Computed values

Within r2SCAN meta-GGA, NbFe₅ [No. 216] is found to have a shear modulus of 99.0 GPa, a Young's modulus of 249 GPa, a Poisson's ratio ν of 0.26, a ρ of 7.99 g/cm³, a bulk modulus (K) of 171 GPa and a universal anisotropy index (5G_V/GR + KV/KR − 6) of 0.09. Within r2SCAN meta-GGA, Ti₂TaRh₃ [No. 123] is found to have a shear modulus of 68.2 GPa, a Young's modulus of 186 GPa, a Poisson's ratio ν of 0.36, a ρ of 10.8 g/cm³, a bulk modulus (K) of 224 GPa and a universal anisotropy index (5G_V/GR + KV/KR − 6) of 0.47. Within r2SCAN meta-GGA, SrAg₄Ga [No. 65] is found to have a shear modulus of 27.0 GPa, a Young's modulus of 71.7 GPa, a Poisson's ratio ν of 0.33, a ρ of 7.75 g/cm³, a bulk modulus (K) of 69.4 GPa and a universal anisotropy index (5G_V/GR + KV/KR − 6) of 0.15. NiSiO₃ [No. 15] was studied in r²SCAN+U, where its shear modulus equals 60.7 GPa, its Young's modulus equals 157 GPa, its Poisson's ratio ν equals 0.29, its ρ equals 4.17 g/cm³, its bulk modulus (K) equals 123 GPa and its universal anisotropy index (5G_V/GR + KV/KR − 6) equals 0.63. Within r2SCAN meta-GGA, Na5Gd4Si4O16F [I-4] is found to have a shear modulus of 49.8 GPa, a Young's modulus of 130 GPa, a Poisson's ratio ν of 0.30, a ρ of 5.06 g/cm³, a bulk modulus (K) of 111 GPa and a universal anisotropy index (5G_V/GR + KV/KR − 6) of 0.09. Within r²SCAN+rVV10, Y₅CuTe₄ [No. 87] is found to have a shear modulus of 35.9 GPa, a Young's modulus of 90.1 GPa, a Poisson's ratio ν of 0.26, a ρ of 6.03 g/cm³, a bulk modulus (K) of 61.5 GPa and a universal anisotropy index (5G_V/GR + KV/KR − 6) of 1.0. C₂H₆BiN₉OS [No. 2] was studied in r²SCAN+rVV10, where its shear modulus equals 12.9 GPa, its Young's modulus equals 33.0 GPa, its Poisson's ratio ν equals 0.27, its ρ equals 3.03 g/cm³, its bulk modulus (K) equals 23.6 GPa and its universal anisotropy index (5G_V/GR + KV/KR − 6) equals 0.80. TaNi2Au [I-4m2] was studied in r2SCAN meta-GGA, where its shear modulus equals 60.3 GPa, its Young's modulus equals 166 GPa, its Poisson's ratio ν equals 0.38, its ρ equals 15 g/cm³, its bulk modulus (K) equals 227 GPa and its universal anisotropy index (5G_V/GR + KV/KR − 6) equals 3.2. Mn₂FeSn [No. 44] was studied in r2SCAN meta-GGA, where its shear modulus equals 44.6 GPa, its Young's modulus equals 115 GPa, its Poisson's ratio ν equals 0.29, its ρ equals 7.70 g/cm³, its bulk modulus (K) equals 91.6 GPa and its universal anisotropy index (5G_V/GR + KV/KR − 6) equals 3.7. C12H20N4O12P4 [P-1] was studied in r²SCAN+rVV10, where its shear modulus equals 8.4 GPa, its Young's modulus equals 22.5 GPa, its Poisson's ratio ν equals 0.34, its ρ equals 1.81 g/cm³, its bulk modulus (K) equals 19.8 GPa and its universal anisotropy index (5G_V/GR + KV/KR − 6) equals 3.6. Within r2SCAN meta-GGA, Sr3Cu2Ge4 [C2/m] is found to have a shear modulus of 39.1 GPa, a Young's modulus of 95.8 GPa, a Poisson's ratio ν of 0.22, a ρ of 5.29 g/cm³, a bulk modulus (K) of 56.5 GPa and a universal anisotropy index (5G_V/GR + KV/KR − 6) of 0.21. Within r2SCAN meta-GGA, Y₂MnNi₄P₃ [No. 115] is found to have a shear modulus of 68.6 GPa, a Young's modulus of 178 GPa, a Poisson's ratio ν of 0.30, a ρ of 6.48 g/cm³, a bulk modulus (K) of 147 GPa and a universal anisotropy index (5G_V/GR + KV/KR − 6) of 0.29. ZrTiMn₄ [No. 160] was studied in r2SCAN meta-GGA, where its shear modulus equals 82.8 GPa, its Young's modulus equals 180 GPa, its Poisson's ratio ν equals 0.09, its ρ equals 6.43 g/cm³, its bulk modulus (K) equals 72.3 GPa and its universal anisotropy index (5G_V/GR + KV/KR − 6) equals 0.09. Sc₃Rh₂Pt [No. 123] was studied in r2SCAN meta-GGA, where its shear modulus equals 24.1 GPa, its Young's modulus equals 68.7 GPa, its Poisson's ratio ν equals 0.42, its ρ equals 8.75 g/cm³, its bulk modulus (K) equals 148 GPa and its universal anisotropy index (5G_V/GR + KV/KR − 6) equals 27. Within r²SCAN+rVV10, CsLuZnS₃ [No. 63] is found to have a shear modulus of 24.3 GPa, a Young's modulus of 59.4 GPa, a Poisson's ratio ν of 0.22, a ρ of 5.04 g/cm³, a bulk modulus (K) of 34.1 GPa and a universal anisotropy index (5G_V/GR + KV/KR − 6) of 0.97. Within r2SCAN meta-GGA, CaIr₂Si₂ [No. 129] is found to have a shear modulus of 55.6 GPa, a Young's modulus of 150 GPa, a Poisson's ratio ν of 0.35, a ρ of 9.54 g/cm³, a bulk modulus (K) of 165 GPa and a universal anisotropy index (5G_V/GR + KV/KR − 6) of 0.18. Within r2SCAN meta-GGA, Zr₅C₄O [No. 71] is found to have a shear modulus of 166 GPa, a Young's modulus of 400 GPa, a Poisson's ratio ν of 0.20, a ρ of 6.69 g/cm³, a bulk modulus (K) of 224 GPa and a universal anisotropy index (5G_V/GR + KV/KR − 6) of 0.02. Within r²SCAN+U, SrNbV₂O₈ [No. 164] is found to have a shear modulus of 29.2 GPa, a Young's modulus of 77.7 GPa, a Poisson's ratio ν of 0.33, a ρ of 3.74 g/cm³, a bulk modulus (K) of 74.8 GPa and a universal anisotropy index (5G_V/GR + KV/KR − 6) of 1.3. Within r2SCAN meta-GGA, Sc₃Ta₂C₄ [No. 12] is found to have a shear modulus of 123 GPa, a Young's modulus of 295 GPa, a Poisson's ratio ν of 0.20, a ρ of 7.47 g/cm³, a bulk modulus (K) of 160 GPa and a universal anisotropy index (5G_V/GR + KV/KR − 6) of 0.27. SrScZn₂ [No. 123] was studied in r2SCAN meta-GGA, where its shear modulus equals 28.0 GPa, its Young's modulus equals 70.3 GPa, its Poisson's ratio ν equals 0.26, its ρ equals 4.74 g/cm³, its bulk modulus (K) equals 48.1 GPa and its universal anisotropy index (5G_V/GR + KV/KR − 6) equals 1.0. beta-Li₃TaO₄ was studied in r2SCAN meta-GGA, where its shear modulus equals 64.9 GPa, its Young's modulus equals 161 GPa, its Poisson's ratio ν equals 0.24, its ρ equals 5.93 g/cm³, its bulk modulus (K) equals 101 GPa and its universal anisotropy index (5G_V/GR + KV/KR − 6) equals 1.1. Within r2SCAN meta-GGA, Y2ZrS5 [Pnma] is found to have a shear modulus of 48.0 GPa, a Young's modulus of 122 GPa, a Poisson's ratio ν of 0.27, a ρ of 4.36 g/cm³, a bulk modulus (K) of 89.3 GPa and a universal anisotropy index (5G_V/GR + KV/KR − 6) of 0.09. Sc3AlO [Pm-3m] was studied in r2SCAN meta-GGA, where its shear modulus equals 70.4 GPa, its Young's modulus equals 174 GPa, its Poisson's ratio ν equals 0.23, its ρ equals 3.54 g/cm³, its bulk modulus (K) equals 109 GPa and its universal anisotropy index (5G_V/GR + KV/KR − 6) equals 0.03. Within r2SCAN meta-GGA, HfTa₁₄Nb [No. 65] is found to have a shear modulus of 59.9 GPa, a Young's modulus of 163 GPa, a Poisson's ratio ν of 0.36, a ρ of 16 g/cm³, a bulk modulus (K) of 193 GPa and a universal anisotropy index (5G_V/GR + KV/KR − 6) of 0.17. Within r2SCAN meta-GGA, Zr₃Pt [No. 223] is found to have a shear modulus of 30.2 GPa, a Young's modulus of 84.5 GPa, a Poisson's ratio ν of 0.40, a ρ of 9.66 g/cm³, a bulk modulus (K) of 137 GPa and a universal anisotropy index (5G_V/GR + KV/KR − 6) of 2.2. Within r2SCAN meta-GGA, Ti4NbCo3 [Pmmm] is found to have a shear modulus of 67.8 GPa, a Young's modulus of 176 GPa, a Poisson's ratio ν of 0.29, a ρ of 6.72 g/cm³, a bulk modulus (K) of 142 GPa and a universal anisotropy index (5G_V/GR + KV/KR − 6) of 0.03. Within r2SCAN meta-GGA, SrCa₄Cu₂N₄ [No. 130] is found to have a shear modulus of 35.6 GPa, a Young's modulus of 91.8 GPa, a Poisson's ratio ν of 0.29, a ρ of 3.53 g/cm³, a bulk modulus (K) of 71.6 GPa and a universal anisotropy index (5G_V/GR + KV/KR − 6) of 0.32. Within r2SCAN meta-GGA, V₂Ir₃Pt₃ [No. 6] is found to have a shear modulus of 133 GPa, a Young's modulus of 348 GPa, a Poisson's ratio ν of 0.31, a ρ of 18.5 g/cm³, a bulk modulus (K) of 302 GPa and a universal anisotropy index (5G_V/GR + KV/KR − 6) of 0.16. Within r2SCAN meta-GGA, Cu₂MnIn [No. 225] is found to have a shear modulus of 37.3 GPa, a Young's modulus of 101 GPa, a Poisson's ratio ν of 0.35, a ρ of 8.39 g/cm³, a bulk modulus (K) of 111 GPa and a universal anisotropy index (5G_V/GR + KV/KR − 6) of 7.2. Experiment gives it a density of 8.24 g/cm³ (Heusler). Sn₄(C₂O₄)(PO₄)₂ [No. 14] was studied in r2SCAN meta-GGA, where its shear modulus equals 17.2 GPa, its Young's modulus equals 39.4 GPa, its Poisson's ratio ν equals 0.15, its ρ equals 4.04 g/cm³, its bulk modulus (K) equals 17.4 GPa and its universal anisotropy index (5G_V/GR + KV/KR − 6) equals 1.4. Within r2SCAN meta-GGA, A-site-ordered perovskite AgCu₃V₄O₁₂ is found to have a shear modulus of 115 GPa, a Young's modulus of 297 GPa, a Poisson's ratio ν of 0.30, a ρ of 6.05 g/cm³, a bulk modulus (K) of 242 GPa and a universal anisotropy index (5G_V/GR + KV/KR − 6) of 0.23. Within r2SCAN meta-GGA, Sc₅RhZn₄ [No. 123] is found to have a shear modulus of 45.4 GPa, a Young's modulus of 117 GPa, a Poisson's ratio ν of 0.29, a ρ of 5.41 g/cm³, a bulk modulus (K) of 91.4 GPa and a universal anisotropy index (5G_V/GR + KV/KR − 6) of 1.4.